PBE gives orthorhombic Sr₃ZrSn₂O₉ (Cmmm, orthorhombic) (+2% biaxial strain in the (010) plane, other dimensions held) a calculated band gap of 2.0 eV.
r²SCAN gives trigonal Na₂FeO₂F (P3̄m1, trigonal) a net magnetic moment μ of 0.0 Bohr magnetons per atom.
PBE gives monoclinic ScInSi₂O₇ (C2, monoclinic) (+3% shear strain between [010] and [001]) a strain energy per atom of 2.902 meV/atom and a τ of 2.521 GPa.
PBE+D3(BJ) predicts that hexagonal Mo₃ReS₈ (P6̄m2, hexagonal) (+1.6% biaxial strain in the (0001) plane) has an a of 3.197 Å, a c lattice constant of 23.83 Å, a ρ of 5.753 g cm⁻³, an average distance from each atom to its closest neighbor of 2.405 Å, a shortest S–neighbor distance in the first coordination shell of 2.391 Å and a first-shell S bond distance (max.) of 2.411 Å.
PBE gives trigonal MgCd₂ZnS₄ (P3m1, trigonal) (-2.4% uniaxial strain along [11-20]) (remark: doubtful: the cell isn't fully relaxed) an average volume per atom of 24 A^3/atom.
PBE gives tetragonal Hf₂GeSiTe₂ (P4̄m2, tetragonal) (+1% biaxial strain in the (001) plane) (remark: doubtful) an electronic density of states near the Fermi level (within about 0.2 eV) of 0.112 states/eV per atom.
PBEsol gives cubic W₂Cu (Fm3̄m, cubic) a calculated band gap of 0.0 eV.
As measured, ZnTa2O6 (Pbcn) has a band gap of 4.36 eV. PBE0@PBE gives ZnTa2O6 (C2/m) a calculated lowest direct bandgap of 6.723 eV.